Q: What does r²SCAN give for Cu (Fm3̄m)?
A: The DOS near EF (about ±0.2 eV) is 0.290 states/eV per atom and the Fermi-surface average of vF is 11.41 10⁵ m/s.

Q: What does MACE-MPA-0 (machine-learned potential) give for HfTiNbN3 (Imm2)?
A: The softest optical mode frequency at q = 0 (negative if unstable) is 71.16 cm-1.

Task: estimate the PBEsol result for a Sn_Sb center in Na₃SbO₄ (P4̄3n) (1 in 4).
Answer: energy of substitution 2.2 eV

Task: estimate the MACE-MPA-0+D3(BJ) (machine-learned potential) result for ordered AlAs₀.₅P₀.₅ (Cm).
Answer: average volume per atom 21 Å³/atom

Task: estimate the revPBE result for a C_N center (next to 3 In and 3 Sc) in Sc₂InN₃ (P3̄m1) (1 in 12) (remark: doubtful: it includes the strain energy of another functional's geometry).
Answer: energy of substitution 2.9 eV

Q: What does PBE give for the (010) surface of PdNi₃Si₄ (P2₁/m) (6.8 Å film)?
A: The DOS near EF (about ±0.2 eV) is 0.365 states/eV per atom.

Q: What does PBE+D3(BJ) give for a 2D sheet of As₂Se₃ (C2/m) (2 layers)?
A: The electron affinity is 4.4 eV.

Q: What does r²SCAN give for HfSc₃N₄ (Pm3̄m)?
A: The aggregate shear-wave velocity VS is 5.239 km s⁻¹ and the Debye temperature from elastic constants is 764.9 K.

Q: What does PBEsol give for a slab cut parallel to the (100) plane of Y₂Sc₃N₅ (about 10 Å thick ({211} on the underlying cubic axes), with Lu for the outermost Y)?
A: The average nearest-neighbor distance ⟨dNN⟩ is 2.120 Å, the thickness t measured between outermost atomic centres is 8.075 Å and the dNN between a substituted site and the rest of the film is 2.093 Å.

Q: What does HSE06@PBE give for a 2D sheet of InNbP₂Br₂ (Pm) (2 layers) (remark: doubtful)?
A: The electron affinity is 5.3 eV.

Q: What does LDA give for the (112̄0) surface of Ta₂CN (P3m1) (6.5 Å film) (remark: doubtful: it includes the strain energy of another functional's geometry)?
A: The γ_surf is 2.1 J m⁻².

Task: estimate the PBE result for a neutral V_Sb center (next to 4 In) in In₄Al₂As₃Sb₃ (P1) (24-atom cell).
Answer: average nearest-neighbor outward relaxation at the defect site -0.176 Å and largest displacement of a host atom 0.727 Å

Task: estimate the HSE03 result for a slab cut parallel to the (112̄0) plane of SrAl₂Si₂ (about 8 Å thick (on the ordered crystal's own axes), with Y for the outermost Sr) (remark: doubtful: this k-mesh is coarse for a metal).
Answer: work function 3.7 eV

Q: What does PBE give for the (001) surface of WMo₂ (Fmmm) (20.2 Å film)?
A: The γ_surf is 2.9 J m⁻².

Measurements on InSe (rhombohedral, R3m) find a formation enthalpy of -118 kJ/mol (298 K).
Task: estimate the LDA result for monoclinic InSe (C2/m) (remark: doubtful: it includes the strain energy of another functional's geometry).
Answer: formation energy -0.5 eV per atom

Q: What does PBE give for the (100) surface of GeSiN2O (P21) (14.5 Å film)?
A: The electron affinity is 3.9 eV.

Task: estimate the LDA result for a 2D sheet of PTaC₂ (P3m1) (2 layers) (remark: doubtful).
Answer: work function 6.1 eV

Task: estimate the PBEsol result for a Sn_P center (next to 3 Al and 1 Ga) in ordered Ga₀.₅Al₀.₅P (P3m1) (1 in 18).
Answer: a-axis length 3.862 Å, length of lattice vector c 6.409 Å, mean distance between the dopant and its 4 nearest neighbours 2.571 Å and volume change per atom 2.035 %

Q: What does PBEsol give for α-LiGaO₂?
A: The highest Γ-point phonon frequency of the simulation cell is 565.1 cm-1.

Q: What does RPBE give for a slab cut parallel to the (101̄0) plane of BP (about 8 Å thick, with In for the outermost B)?
A: The DOS near EF (about ±0.2 eV) is 0.360 states/eV per atom.

Task: estimate the r²SCAN result for the (100) surface of WGe₂ (I4/mmm) (8.3 Å film).
Answer: work function 4.8 eV

Task: estimate the PBEsol result for ordered Sn₀.₅Si₀.₅HfO₄ (Imm2).
Answer: a-axis length 6.641 Å, unit cell dimension b 6.542 Å, length of lattice vector c 6.170 Å, crystal density 7.828 g/cm3, average nearest-neighbor distance ⟨dNN⟩ 1.908 Å and average distance between Hf and its 6 nearest neighbours 2.066 Å

Task: estimate the HSE06 result for a S_Br center in ordered CsCl₀.₅Br₀.₅ (P4/mmm) (under +1.2% of biaxial strain in the (001) plane, 25% S).
Answer: calculated largest energy gap near the Fermi level 4.210 eV, calculated gap between the highest occupied and lowest unoccupied levels 0.000 eV, net μ_spin per cell 1 μB and maximum local spin moment 0.529 μB

Q: What does PBE give for the (100) surface of Na₂La₂Sb₂O (Imm2) (7.0 Å film)?
A: The work function is 3.1 eV.